Simulation summary

We ran HSE06 hybrid DFT on an Au_{Pt} center in cubic Ir-Pt-Cu-Al compound IrPtCuAl (F-43m, #216) (1 in 8) and found that its DOS within ~0.4 eV of E_F is 0.229 states/eV per atom. We ran r2SCAN meta-GGA on rhombohedral magnesium titanium aluminum sulfide (Mg2Ti3AlS8) (R-3m, #166) and found that its DOS within ~0.4 eV of E_F is 0.400 states/eV per atom, its near-E_F spin polarization is 95.22 % and its maximum site-projected spin moment is 0.841 μB.